Crystal & Case & Method & Remark & Log10 of the net rate per site in s⁻¹, ignoring competing reactions (150 °C) & Log10 of the net rate per site in s⁻¹, ignoring competing reactions (250 °C) & Log10 of the net rate per site in s⁻¹, ignoring competing reactions (350 °C) \\
\hline
clean Mo(110) & reaction Mo(NtBu)2(NMe2)2 → Mo(NtBu)(NMe2)2* + NtBu* (Mo(NtBu)2(NMe2)2 = bis(tert-butylimido)bis(dimethylamido)molybdenum) at a full inhibitor layer of acetylacetone (enol) (bound by Hacac → C5H7O2* + ½ H2; 3.3 per nm²), surface cell area 1.54 nm², p = 10 Pa & transition-state theory on r2SCAN+rVV10 & not checked against measurements; from a constrained structure, not a true saddle; its electronic state is in doubt; the final products' energy is unknown; the inhibitors move aside, over an unknown barrier; with estimated vibrations & -76.8 & -63.3 & -54.1 \\